Calculated properties

Crystal, Space group, System, Functional, Remark, "Relaxed work of separation (both faces together, in the 1×1 cell) [J/m²]", "Rigid work of separation (both faces together, unrelaxed) [J/m²]", "Peak traction (in rigid separation, estimated at r2SCAN's peak opening) [GPa]"
Re, P63/mmc, "cleavage on the (11-20) plane, cut between atomic planes 1.38 Å apart", PBEsol on rescaled r2SCAN geometries, "not checked against measurements; in r2SCAN the structure is unstable, or nearly so, even before it's strained", 7.03, 8.04, 46.6